First-principles data

SrCaBr4 (space group R-3m) was studied in PBE, where its length of lattice vector a equals 5.185 Å, its lattice parameter c equals 25.16 Å, its theoretical density equals 3.803 g/cm³, its average nearest-neighbor distance equals 3.118 Å and its shortest interatomic contact equals 3.072 Å. Within r2SCAN, AlNbTiC (space group P-3m1) is found to have a length of lattice vector a of 3.078 Å and a lattice parameter c of 13.86 Å. Cl substituting for Se (site 2 of 5) in Cd6SSe5 (space group Cm) (10% Cl) was studied in r2SCAN, where its length of lattice vector a equals 22.50 Å, its length of lattice vector b equals 4.334 Å, its lattice parameter c equals 7.084 Å, its mean dopant-site bond length (CN = 4) equals 2.797 Å and its change in cell volume per atom equals 1.602 %. Within PBEsol, Ge on the In site in corundum-type In2O3 (space group R-3c) (substitution level 1/12) is found to have a length of lattice vector a of 5.483 Å, a lattice parameter c of 14.47 Å, a mean dopant-site bond length (CN = 6) of 1.979 Å and a change in cell volume per atom of -1.173 %. Cd on the Al site in ordered Ga0.75Al0.25As0.75Sb0.25 (space group Amm2) (substitution level 1/4) was studied in r2SCAN, where its length of lattice vector a equals 4.064 Å, its length of lattice vector b equals 8.237 Å, its lattice parameter c equals 11.71 Å, its mean dopant-site bond length (CN = 4) equals 2.632 Å and its change in cell volume per atom equals 1.033 %. Ag on the In site in InPt5P (space group P4/mmm) (substitution level 1/4) was studied in PBE, where its length of lattice vector a equals 3.975 Å, its lattice parameter c equals 7.117 Å, its mean dopant-site bond length (CN = 12) equals 2.875 Å and its change in cell volume per atom equals -0.450 %. ordered AlP0.25As0.5Sb0.25 (space group R3m) was studied in PBEsol, where its length of lattice vector a equals 4.064 Å and its lattice parameter c equals 39.90 Å. Within PBE, a sheet of VMoS4 is found to have a length of lattice vector a of 3.185 Å, a length of lattice vector b of 5.533 Å, an average nearest-neighbor distance of 2.369 Å, a thickness between the outermost atoms of 3.054 Å and an average nearest-neighbor distance around V (CN = 6) of 2.361 Å. ordered Sn0.5Si0.5O2 (space group C2) was studied in PBE, where its length of lattice vector a equals 9.142 Å, its length of lattice vector b equals 5.272 Å, its lattice parameter c equals 9.176 Å, its theoretical density equals 3.167 g/cm³, its average nearest-neighbor distance equals 1.768 Å and its lattice angle β of the conventional cell equals 91.69 °. Within PBE+D3(BJ), MoTaAs2I2 (space group Cm) is found to have a length of lattice vector a of 12.88 Å, a length of lattice vector b of 3.494 Å, a lattice parameter c of 6.066 Å, a theoretical density of 8.379 g/cm³, an average nearest-neighbor distance of 2.629 Å and a lattice angle β of the conventional cell of 99.02 °. Within r2SCAN, Si on the Al site in AlGaInAs3 (space group P3m1) (25% Si-doped) is found to have a length of lattice vector a of 4.130 Å, a lattice parameter c of 10.04 Å, a mean dopant-site bond length (CN = 4) of 2.449 Å and a change in cell volume per atom of 0.337 %. A sheet of LuLaTe6 (under +2.4% of biaxial strain in its plane) was studied in PBEsol, where its length of lattice vector a equals 4.410 Å and its thickness between the outermost atoms equals 8.997 Å.